DFT results

HSE06-D3(BJ)//r2SCAN+rVV10 run on (101)-oriented alpha-cristobalite SiO2 with a silanol number of 4.9 OH/nm2 (all single silanols), reaction O-AlMeCl* + H → O-AlCl(CH2)* + H2 (hydrogen abstraction by a radical; following O-H* + AlMe2Cl → O-AlMeCl* + CH4; the grafted Al is bonded to one O and one OH of the surface), A_cell = 1.63 nm² (remark: not checked against measurements; no other adsorption site was searched) finished: reactant E_ad (negative for exothermic adsorption) = -0.03 eV